Relaxed structures from a DFT study of Rh(cyclo[CCH2CH2CHCHCH2CH2CH]) adsorbed on Rh(211) precovered with 15.0 O per nm²

They can include metastable forms and reference structures, such as a clean host or a free molecule. Learned potentials proposed many of the starting structures, and made any amorphous part.

A slab (C8H11O16Rh73), relaxed in rev-vdW-DF2 with the first 36 atoms held:
108
Lattice="10.4379 0 0 -2.0876 10.227 0 0 0 27.5" pbc="T T F"
Rh 9.394 0.852 6
Rh 7.307 2.557 6
Rh 5.219 4.261 6
Rh 3.131 5.966 6
Rh 1.044 7.67 6
Rh -1.044 9.375 6
Rh 3.479 0 6.778
Rh 1.392 1.704 6.778
Rh -0.696 3.409 6.778
Rh 7.654 5.114 6.778
Rh 5.567 6.818 6.778
Rh 3.479 8.523 6.778
Rh 5.915 0.852 7.556
Rh 3.827 2.557 7.556
Rh 1.74 4.261 7.556
Rh -0.348 5.966 7.556
Rh 8.002 7.67 7.556
Rh 5.915 9.375 7.556
Rh 0 0 8.334
Rh 8.35 1.704 8.334
Rh 6.263 3.409 8.334
Rh 4.175 5.114 8.334
Rh 2.088 6.818 8.334
Rh 0 8.523 8.334
Rh 2.436 0.852 9.112
Rh 0.348 2.557 9.112
Rh 8.698 4.261 9.112
Rh 6.611 5.966 9.112
Rh 4.523 7.67 9.112
Rh 2.436 9.375 9.112
Rh 6.959 0 9.89
Rh 4.871 1.704 9.89
Rh 2.783 3.409 9.89
Rh 0.696 5.114 9.89
Rh -1.392 6.818 9.89
Rh 6.959 8.523 9.89
Rh 3.134 5.97 10.649
Rh -1.05 9.381 10.648
Rh 9.39 0.846 10.684
Rh 7.309 2.559 10.667
Rh 5.219 4.262 10.668
Rh 1.038 7.682 10.684
Rh 3.476 0.002 11.433
Rh 1.39 1.716 11.42
Rh -0.696 3.413 11.431
Rh 7.657 5.117 11.434
Rh 5.563 6.81 11.436
Rh 3.485 8.524 11.438
Rh 5.903 0.849 12.185
Rh 3.812 2.515 12.187
Rh 1.731 4.25 12.184
Rh -0.363 5.969 12.173
Rh 8.003 7.661 12.205
Rh 5.893 9.368 12.17
Rh 8.29 1.675 13.035
Rh 6.203 3.373 13.019
Rh 4.114 5.111 13.011
Rh 2.129 6.739 12.999
Rh -0.059 8.51 12.975
Rh 8.328 10.167 12.996
Rh 4.552 7.707 13.831
Rh 2.476 0.912 13.893
Rh 0.391 2.645 13.85
Rh 8.813 4.445 13.942
Rh 6.713 6.075 13.874
Rh 2.528 9.49 13.89
O 5.469 4.617 14.346
O 1.306 7.989 14.279
O 9.654 1.147 14.376
O 7.584 2.957 14.352
Rh 7.009 8.513 14.591
O -0.927 9.618 14.556
Rh 2.76 3.548 14.693
Rh 0.815 5.164 14.666
O 2.861 5.63 14.679
Rh 7.015 0.095 14.777
Rh 4.893 1.864 14.858
Rh -1.238 7.071 15.145
O 3.758 0.361 15.296
O 1.648 2.046 15.287
O -0.388 3.764 15.307
O 7.999 5.591 15.348
O 5.787 7.117 15.269
O 3.768 8.819 15.259
O 6.397 1.443 15.932
O 6.42 9.76 15.94
O 4.136 3.225 15.961
O 0.33 6.37 16.029
H 0.569 8.917 16.451
Rh -1.962 9.799 16.483
C -1.303 7.987 17.005
C -0.203 8.873 17.222
H 7.423 6.852 17.583
C 8.302 7.31 18.06
H -0.19 1.546 18.209
H 6.559 9.992 18.29
C 0.203 0.535 18.383
C 7.606 9.714 18.444
H 2.182 1.302 18.451
H 8.88 6.492 18.526
C 0.242 9.378 18.589
H 1.329 9.541 18.563
C 1.62 0.477 18.916
C 7.832 8.358 19.098
H 0.059 8.615 19.36
H 6.887 8.017 19.545
H 8.556 8.448 19.919
H 1.618 0.676 20.006

A slab (C8H11O16Rh73), relaxed in rev-vdW-DF2 with the first 36 atoms held:
108
Lattice="10.4379 0 0 -2.0876 10.227 0 0 0 27.5" pbc="T T F"
Rh 9.394 0.852 6
Rh 7.307 2.557 6
Rh 5.219 4.261 6
Rh 3.131 5.966 6
Rh 1.044 7.67 6
Rh -1.044 9.375 6
Rh 3.479 0 6.778
Rh 1.392 1.704 6.778
Rh -0.696 3.409 6.778
Rh 7.654 5.114 6.778
Rh 5.567 6.818 6.778
Rh 3.479 8.523 6.778
Rh 5.915 0.852 7.556
Rh 3.827 2.557 7.556
Rh 1.74 4.261 7.556
Rh -0.348 5.966 7.556
Rh 8.002 7.67 7.556
Rh 5.915 9.375 7.556
Rh 0 0 8.334
Rh 8.35 1.704 8.334
Rh 6.263 3.409 8.334
Rh 4.175 5.114 8.334
Rh 2.088 6.818 8.334
Rh 0 8.523 8.334
Rh 2.436 0.852 9.112
Rh 0.348 2.557 9.112
Rh 8.698 4.261 9.112
Rh 6.611 5.966 9.112
Rh 4.523 7.67 9.112
Rh 2.436 9.375 9.112
Rh 6.959 0 9.89
Rh 4.871 1.704 9.89
Rh 2.783 3.409 9.89
Rh 0.696 5.114 9.89
Rh -1.392 6.818 9.89
Rh 6.959 8.523 9.89
Rh 9.418 0.857 10.632
Rh 7.296 2.566 10.629
Rh -1.029 9.367 10.622
Rh 5.21 4.249 10.705
Rh 3.127 5.951 10.694
Rh 1.041 7.661 10.677
Rh 1.402 1.718 11.426
Rh -0.695 3.406 11.416
Rh 7.635 5.107 11.449
Rh 5.562 6.822 11.443
Rh 3.484 8.512 11.435
Rh 1.384 10.224 11.436
Rh 5.907 0.839 12.188
Rh 3.81 2.531 12.203
Rh 1.724 4.247 12.188
Rh -0.395 5.924 12.221
Rh 8.018 7.674 12.192
Rh 5.921 9.405 12.16
Rh 0.026 0 12.895
Rh 8.398 1.671 12.871
Rh -0.054 8.514 12.96
Rh 6.232 3.303 13.077
Rh 4.133 5.054 13.116
Rh 2.029 6.758 13.067
Rh 2.415 0.874 13.804
Rh 0.311 2.537 13.803
Rh 8.726 4.313 13.86
Rh 6.719 6.114 13.933
Rh 4.641 7.852 13.876
Rh 2.532 9.534 13.92
O 1.259 8.067 14.327
O 7.553 2.521 14.426
O 5.546 4.583 14.406
O 3.421 6.382 14.395
Rh 7.028 8.75 14.555
Rh 2.706 3.434 14.73
Rh 0.643 5.181 14.69
Rh 7.031 0.499 14.86
O -1.449 9.262 14.932
Rh 4.78 1.803 14.957
O 1.499 1.897 15.224
O -0.48 3.636 15.237
Rh 8.963 7.159 15.243
O 3.94 9.09 15.245
O 3.607 0.306 15.283
O 7.998 5.468 15.312
O 5.897 7.306 15.293
O 8.861 0.252 15.571
O 2.111 4.859 15.818
O 4.065 3.174 16.026
O 0.134 6.492 15.95
O 6.119 1.372 16.252
Rh 8.078 9.605 16.815
C 8.704 7.721 17.22
H 0.152 8.789 17.177
H 7.03 6.391 17.303
C -0.751 8.583 17.763
C 7.711 6.895 18
H 5.76 9.528 18.092
C 6.754 9.221 18.439
H 8.244 6.101 18.553
H 9.381 1.054 18.7
C 9.749 0.023 18.784
C 6.874 7.792 18.948
H 5.868 7.359 19.041
C -0.678 8.852 19.262
H 1.165 0.76 19.509
H 0.368 9.035 19.547
C -1.533 10.081 19.64
H -0.999 7.958 19.819
H 7.313 7.801 19.958
H -1.816 10.051 20.709

A slab (C8H11O16Rh73), relaxed in rev-vdW-DF2 with the first 36 atoms held:
108
Lattice="10.4379 0 0 -2.0876 10.227 0 0 0 27.5" pbc="T T F"
Rh 9.394 0.852 6
Rh 7.307 2.557 6
Rh 5.219 4.261 6
Rh 3.131 5.966 6
Rh 1.044 7.67 6
Rh -1.044 9.375 6
Rh 3.479 0 6.778
Rh 1.392 1.704 6.778
Rh -0.696 3.409 6.778
Rh 7.654 5.114 6.778
Rh 5.567 6.818 6.778
Rh 3.479 8.523 6.778
Rh 5.915 0.852 7.556
Rh 3.827 2.557 7.556
Rh 1.74 4.261 7.556
Rh -0.348 5.966 7.556
Rh 8.002 7.67 7.556
Rh 5.915 9.375 7.556
Rh 0 0 8.334
Rh 8.35 1.704 8.334
Rh 6.263 3.409 8.334
Rh 4.175 5.114 8.334
Rh 2.088 6.818 8.334
Rh 0 8.523 8.334
Rh 2.436 0.852 9.112
Rh 0.348 2.557 9.112
Rh 8.698 4.261 9.112
Rh 6.611 5.966 9.112
Rh 4.523 7.67 9.112
Rh 2.436 9.375 9.112
Rh 6.959 0 9.89
Rh 4.871 1.704 9.89
Rh 2.783 3.409 9.89
Rh 0.696 5.114 9.89
Rh -1.392 6.818 9.89
Rh 6.959 8.523 9.89
Rh -1.044 9.387 10.635
Rh 9.39 0.861 10.661
Rh 7.299 2.551 10.684
Rh 5.209 4.253 10.683
Rh 3.123 5.972 10.691
Rh 1.036 7.678 10.661
Rh 1.4 1.708 11.442
Rh 9.731 3.407 11.441
Rh 7.647 5.101 11.449
Rh 5.565 6.804 11.429
Rh 3.479 8.523 11.434
Rh 1.391 10.217 11.43
Rh 5.899 0.839 12.179
Rh 3.815 2.526 12.192
Rh 1.748 4.25 12.175
Rh -0.352 5.962 12.192
Rh 7.987 7.654 12.17
Rh 5.895 9.373 12.162
Rh -0.061 8.54 12.933
Rh -2.072 10.171 12.946
Rh 4.157 5.03 13.048
Rh 1.976 6.882 13.005
Rh 8.295 1.657 13.051
Rh 6.198 3.314 13.136
Rh 2.477 0.867 13.8
Rh 2.506 9.415 13.774
Rh 0.445 2.708 13.903
Rh 8.809 4.415 13.917
Rh 6.738 6.062 13.886
Rh 4.674 7.772 13.886
O 9.74 1.167 14.29
O 3.376 6.356 14.263
O 7.627 2.913 14.416
O 5.507 4.614 14.431
Rh 7.211 8.514 14.648
Rh 4.898 1.667 14.704
Rh 0.752 5.265 14.71
O -1.258 9.12 14.657
Rh 7.109 0.027 14.836
Rh 2.856 3.473 14.829
O 0.959 7.32 14.872
Rh -1.111 7.005 15.028
O 1.692 1.965 15.245
O 3.725 8.848 15.242
O 3.598 0.049 15.281
O -0.378 3.793 15.327
O 8.038 5.591 15.345
O 5.919 7.189 15.296
O 6.35 1.364 15.91
O 4.306 3.003 15.927
O 2.175 4.866 15.916
O 6.55 9.832 15.874
Rh 0.798 8.737 16.465
C -0.721 7.468 17.029
H 1.101 6.257 17.224
H 7.716 8.267 17.187
H 1.899 0.772 17.384
C 0.462 7.025 17.67
C 8.594 8.103 17.819
C -0.104 10.02 17.871
H 4.084 0.15 18.142
H 8.233 10.199 18.23
C 1.194 9.646 18.31
C -1.411 9.467 18.43
H 8.274 7.394 18.602
C 0.688 7.291 19.155
H 2.581 8.339 19.242
C 1.512 8.581 19.341
H -1.324 9.377 19.526
H 1.226 6.44 19.596
H -0.275 7.364 19.682
H 1.379 8.988 20.362

A slab (C8H11O16Rh73), relaxed in rev-vdW-DF2 with the first 36 atoms held:
108
Lattice="10.4379 0 0 -2.0876 10.227 0 0 0 27.5" pbc="T T F"
Rh 9.394 0.852 6
Rh 7.307 2.557 6
Rh 5.219 4.261 6
Rh 3.131 5.966 6
Rh 1.044 7.67 6
Rh -1.044 9.375 6
Rh 3.479 0 6.778
Rh 1.392 1.704 6.778
Rh -0.696 3.409 6.778
Rh 7.654 5.114 6.778
Rh 5.567 6.818 6.778
Rh 3.479 8.523 6.778
Rh 5.915 0.852 7.556
Rh 3.827 2.557 7.556
Rh 1.74 4.261 7.556
Rh -0.348 5.966 7.556
Rh 8.002 7.67 7.556
Rh 5.915 9.375 7.556
Rh 0 0 8.334
Rh 8.35 1.704 8.334
Rh 6.263 3.409 8.334
Rh 4.175 5.114 8.334
Rh 2.088 6.818 8.334
Rh 0 8.523 8.334
Rh 2.436 0.852 9.112
Rh 0.348 2.557 9.112
Rh 8.698 4.261 9.112
Rh 6.611 5.966 9.112
Rh 4.523 7.67 9.112
Rh 2.436 9.375 9.112
Rh 6.959 0 9.89
Rh 4.871 1.704 9.89
Rh 2.783 3.409 9.89
Rh 0.696 5.114 9.89
Rh -1.392 6.818 9.89
Rh 6.959 8.523 9.89
Rh 7.309 2.557 10.632
Rh 9.391 0.854 10.686
Rh 5.21 4.279 10.662
Rh 3.123 5.975 10.65
Rh 1.043 7.665 10.677
Rh -1.054 9.364 10.687
Rh 3.478 0.003 11.43
Rh 1.389 1.688 11.431
Rh 9.738 3.395 11.43
Rh 7.642 5.115 11.443
Rh 5.57 6.827 11.421
Rh 3.481 8.525 11.438
Rh 5.903 0.86 12.177
Rh 3.835 2.567 12.178
Rh 1.723 4.253 12.187
Rh -0.382 5.929 12.183
Rh 7.985 7.645 12.193
Rh 5.899 9.363 12.187
Rh 6.187 3.426 12.933
Rh 8.243 1.682 13.009
Rh 4.191 5.064 12.989
Rh 2.006 6.792 13.004
Rh -0.045 8.472 13.056
Rh 8.28 10.144 13.121
Rh 6.611 5.965 13.794
Rh 4.611 7.806 13.812
Rh 2.536 0.939 13.854
Rh 0.412 2.592 13.917
Rh 8.753 4.271 13.903
Rh 2.607 9.608 13.926
O 1.39 8.094 14.345
O 9.562 1.183 14.391
O 7.334 2.843 14.427
O 3.4 6.298 14.382
O -0.742 9.695 14.416
Rh 2.966 3.372 14.523
Rh 0.845 5.15 14.712
Rh -1.285 6.862 14.761
Rh 6.988 8.505 14.75
Rh 7.086 0.135 14.974
Rh 5.167 2.041 15.055
O 7.901 5.451 15.215
O 3.893 0.583 15.274
O 1.716 2.011 15.277
O -0.403 3.73 15.301
O 5.705 6.875 15.303
O 3.829 8.887 15.286
O 2.337 4.542 15.929
O 0.201 6.487 15.873
O 8.429 8.146 15.931
Rh 4.269 5.287 15.972
H 6.661 4.176 16.108
O 6.415 9.757 16.071
O 6.353 1.249 16.331
C 4.793 3.322 16.677
C 5.9 4.162 16.887
H 2.938 2.499 17.379
H 4.315 7.436 17.639
C 3.859 2.93 17.792
H 2.506 5.924 17.839
H 6.65 6.821 17.795
C 4.57 6.399 17.887
C 3.499 5.498 18.011
C 6.411 4.705 18.208
H 7.509 4.65 18.187
H 4.347 2.13 18.378
C 5.975 6.169 18.371
C 3.494 4.14 18.706
H 6.074 4.079 19.045
H 2.479 3.973 19.094
H 6.054 6.498 19.425
H 4.161 4.179 19.579

A slab (C8H11O16Rh73), relaxed in rev-vdW-DF2 with the first 36 atoms held:
108
Lattice="10.4379 0 0 -2.0876 10.227 0 0 0 27.5" pbc="T T F"
Rh 9.394 0.852 6
Rh 7.307 2.557 6
Rh 5.219 4.261 6
Rh 3.131 5.966 6
Rh 1.044 7.67 6
Rh -1.044 9.375 6
Rh 3.479 0 6.778
Rh 1.392 1.704 6.778
Rh -0.696 3.409 6.778
Rh 7.654 5.114 6.778
Rh 5.567 6.818 6.778
Rh 3.479 8.523 6.778
Rh 5.915 0.852 7.556
Rh 3.827 2.557 7.556
Rh 1.74 4.261 7.556
Rh -0.348 5.966 7.556
Rh 8.002 7.67 7.556
Rh 5.915 9.375 7.556
Rh 0 0 8.334
Rh 8.35 1.704 8.334
Rh 6.263 3.409 8.334
Rh 4.175 5.114 8.334
Rh 2.088 6.818 8.334
Rh 0 8.523 8.334
Rh 2.436 0.852 9.112
Rh 0.348 2.557 9.112
Rh 8.698 4.261 9.112
Rh 6.611 5.966 9.112
Rh 4.523 7.67 9.112
Rh 2.436 9.375 9.112
Rh 6.959 0 9.89
Rh 4.871 1.704 9.89
Rh 2.783 3.409 9.89
Rh 0.696 5.114 9.89
Rh -1.392 6.818 9.89
Rh 6.959 8.523 9.89
Rh 7.308 2.554 10.636
Rh 9.396 0.838 10.7
Rh 5.22 4.253 10.697
Rh 3.143 5.963 10.656
Rh 1.056 7.661 10.652
Rh -1.042 9.371 10.653
Rh 3.465 0.008 11.446
Rh 1.391 1.703 11.448
Rh -0.693 3.41 11.416
Rh 7.653 5.115 11.444
Rh 5.563 6.82 11.441
Rh 3.476 8.522 11.443
Rh 5.899 0.854 12.198
Rh 3.825 2.526 12.176
Rh 1.747 4.26 12.172
Rh -0.38 5.953 12.172
Rh 8.006 7.647 12.218
Rh 5.893 9.375 12.177
Rh 8.267 1.743 12.948
Rh -0.013 8.489 12.934
Rh 6.261 3.326 13.034
Rh 4.136 5.09 13.023
Rh 2.146 6.754 13.023
Rh -1.991 10.094 13.049
Rh 2.492 0.946 13.825
Rh 0.404 2.686 13.824
Rh 4.527 7.796 13.813
Rh 8.755 4.402 13.857
Rh 6.634 6.029 13.909
Rh 2.519 9.622 13.953
O 9.669 1.183 14.185
O 1.338 8.075 14.26
O 5.438 4.491 14.374
O 7.294 2.419 14.568
Rh 0.744 5.194 14.6
Rh 6.881 8.545 14.565
Rh 2.742 3.559 14.726
O 2.785 5.626 14.699
Rh 6.748 0.563 14.989
O -1.627 9.216 14.996
O 1.625 2.03 15.236
O 3.835 8.97 15.226
O -0.45 3.767 15.263
O 7.976 5.494 15.303
O 5.699 7.132 15.262
Rh -1.426 7.152 15.27
O 3.495 0.235 15.408
O 6.345 10.078 15.718
Rh 4.537 1.769 15.922
O 0.221 6.46 15.902
O 3.835 3.372 16.335
O 5.982 0.978 16.723
Rh 7.882 9.488 16.881
H 0.053 9.007 17.057
C 8.771 7.703 17.241
H 7.238 6.228 17.422
C -0.768 8.691 17.712
C 7.925 6.778 18.08
H 5.705 9.153 18.333
H 8.568 6.024 18.569
C 6.752 8.978 18.605
H 9.136 0.868 18.801
C 7.549 10.12 18.863
C 7.09 7.582 19.11
C -0.611 8.996 19.197
H 6.157 7.036 19.308
H 0.998 0.865 19.433
H 0.426 9.307 19.392
C -1.575 10.123 19.625
H -0.776 8.083 19.789
H 7.624 7.656 20.069
H -1.766 10.085 20.715

A slab (C8H11O16Rh73, net moment 1.2 μB), relaxed in rev-vdW-DF2 with the first 36 atoms held:
108
Lattice="10.4379 0 0 -2.0876 10.227 0 0 0 27.5" pbc="T T F"
Rh 9.394 0.852 6
Rh 7.307 2.557 6
Rh 5.219 4.261 6
Rh 3.131 5.966 6
Rh 1.044 7.67 6
Rh -1.044 9.375 6
Rh 3.479 0 6.778
Rh 1.392 1.704 6.778
Rh -0.696 3.409 6.778
Rh 7.654 5.114 6.778
Rh 5.567 6.818 6.778
Rh 3.479 8.523 6.778
Rh 5.915 0.852 7.556
Rh 3.827 2.557 7.556
Rh 1.74 4.261 7.556
Rh -0.348 5.966 7.556
Rh 8.002 7.67 7.556
Rh 5.915 9.375 7.556
Rh 0 0 8.334
Rh 8.35 1.704 8.334
Rh 6.263 3.409 8.334
Rh 4.175 5.114 8.334
Rh 2.088 6.818 8.334
Rh 0 8.523 8.334
Rh 2.436 0.852 9.112
Rh 0.348 2.557 9.112
Rh 8.698 4.261 9.112
Rh 6.611 5.966 9.112
Rh 4.523 7.67 9.112
Rh 2.436 9.375 9.112
Rh 6.959 0 9.89
Rh 4.871 1.704 9.89
Rh 2.783 3.409 9.89
Rh 0.696 5.114 9.89
Rh -1.392 6.818 9.89
Rh 6.959 8.523 9.89
Rh 9.39 0.843 10.632
Rh 7.307 2.556 10.631
Rh 5.232 4.245 10.646
Rh 3.119 5.967 10.633
Rh -1.055 9.367 10.637
Rh 1.04 7.681 10.659
Rh 3.476 0.01 11.403
Rh 1.362 1.682 11.422
Rh 9.731 3.413 11.415
Rh 7.633 5.099 11.423
Rh 5.564 6.815 11.387
Rh 3.459 8.503 11.413
Rh 5.92 0.812 12.171
Rh 1.71 4.268 12.237
Rh -0.364 5.961 12.2
Rh 7.98 7.675 12.191
Rh 5.909 9.346 12.193
Rh 3.84 2.52 12.253
Rh 4.21 5.125 12.947
Rh 8.41 1.643 12.958
Rh -0.079 8.488 12.958
Rh 10.4 0 13.065
Rh 6.317 3.278 13.061
Rh 1.964 6.766 13.062
Rh 0.329 2.55 13.7
O 3.029 3.73 13.746
Rh 2.338 0.92 13.754
Rh 8.799 4.258 13.775
Rh 6.618 6.099 13.839
Rh 4.48 7.678 13.847
Rh 2.42 9.496 13.921
Rh 7.087 0.168 14.612
O 7.021 4.341 14.562
O 4.8 5.905 14.633
O 2.678 7.66 14.617
O 0.537 9.396 14.561
O 6.602 2.057 14.682
Rh -1.34 6.967 14.663
Rh 7.114 8.748 14.843
Rh 4.684 1.809 15.024
O 0.902 3.562 15.266
Rh 0.741 5.569 15.303
O 5.235 8.659 15.404
Rh 9.5 1.117 15.539
O 9.324 5.115 15.514
O 7.362 6.946 15.511
O 5.252 0.083 15.602
O 2.808 1.553 15.604
O 0.16 7.324 15.809
O 4.607 3.429 16.014
Rh 2.705 3.514 16.037
O 2.457 5.436 16.051
H -0.85 9.781 16.062
C 7.501 9.618 16.624
C -1.63 10.141 16.738
H 7.484 2.387 16.784
C 8.223 1.708 17.222
H 9.73 3.231 17.168
H 6.708 0.209 17.46
C 9.508 2.207 17.485
H 1.902 1.096 17.733
O 2.346 3.264 17.744
H 5.951 8.552 17.672
C 6.545 9.47 17.787
C 7.681 0.463 17.901
C 0.963 0.587 17.985
C -0.036 1.607 18.553
H 7.148 9.344 18.7
H -0.868 10.033 18.728
H 7.485 0.69 18.966
H 0.528 2.419 19.032
H 9.767 1.149 19.328

A slab (O16Rh72), relaxed in rev-vdW-DF2 with the first 36 atoms held:
88
Lattice="10.4379 0 0 -2.0876 10.227 0 0 0 27.5" pbc="T T F"
Rh 9.394 0.852 6
Rh 7.307 2.557 6
Rh 5.219 4.261 6
Rh 3.131 5.966 6
Rh 1.044 7.67 6
Rh -1.044 9.375 6
Rh 3.479 0 6.778
Rh 1.392 1.704 6.778
Rh -0.696 3.409 6.778
Rh 7.654 5.114 6.778
Rh 5.567 6.818 6.778
Rh 3.479 8.523 6.778
Rh 5.915 0.852 7.556
Rh 3.827 2.557 7.556
Rh 1.74 4.261 7.556
Rh -0.348 5.966 7.556
Rh 8.002 7.67 7.556
Rh 5.915 9.375 7.556
Rh 0 0 8.334
Rh 8.35 1.704 8.334
Rh 6.263 3.409 8.334
Rh 4.175 5.114 8.334
Rh 2.088 6.818 8.334
Rh 0 8.523 8.334
Rh 2.436 0.852 9.112
Rh 0.348 2.557 9.112
Rh 8.698 4.261 9.112
Rh 6.611 5.966 9.112
Rh 4.523 7.67 9.112
Rh 2.436 9.375 9.112
Rh 6.959 0 9.89
Rh 4.871 1.704 9.89
Rh 2.783 3.409 9.89
Rh 0.696 5.114 9.89
Rh -1.392 6.818 9.89
Rh 6.959 8.523 9.89
Rh 7.301 2.565 10.648
Rh -1.029 9.368 10.624
Rh 9.405 0.861 10.656
Rh 5.206 4.251 10.685
Rh 3.123 5.956 10.686
Rh 1.051 7.67 10.674
Rh 3.482 -0.001 11.427
Rh 1.392 1.705 11.43
Rh 9.742 3.4 11.435
Rh 7.643 5.111 11.424
Rh 5.56 6.815 11.432
Rh 3.484 8.515 11.437
Rh 5.913 0.845 12.18
Rh 3.808 2.532 12.193
Rh 1.721 4.24 12.2
Rh -0.356 5.937 12.173
Rh 7.995 7.662 12.176
Rh 5.918 9.399 12.17
Rh -2.085 10.223 12.921
Rh 8.386 1.623 12.971
Rh -0.076 8.541 12.978
Rh 6.213 3.34 13.054
Rh 4.12 5.049 13.085
Rh 2.038 6.766 13.058
Rh 2.457 0.887 13.815
Rh 0.332 2.543 13.826
Rh 8.745 4.347 13.897
Rh 6.68 6.074 13.877
Rh 4.659 7.824 13.916
Rh 2.582 9.534 13.882
O 7.625 2.787 14.34
O 1.303 8.09 14.301
O 5.496 4.584 14.411
O 3.427 6.357 14.384
O -1.284 9.156 14.623
Rh -1.376 6.975 14.66
Rh 7.168 8.682 14.684
Rh 4.92 1.785 14.85
Rh 2.741 3.413 14.757
Rh 0.702 5.223 14.822
Rh 7.191 0.19 14.926
O 3.698 0.339 15.249
O 1.541 1.909 15.225
O -0.43 3.681 15.248
O 7.95 5.502 15.286
O 5.96 7.287 15.29
O 3.863 8.984 15.286
O 6.736 10.151 15.814
O 2.178 4.812 15.902
O 0.042 6.657 15.861
O 6.335 1.446 16.049
O 4.179 3.118 15.955
